First-principles data

Pd₃Au₂Sb₂ (space group C2/m) | r2SCAN | colour CIELAB (L*): 79 | colour CIELAB (a*): 2 | colour CIELAB (b*): 1 | colour CIELAB (C*): 2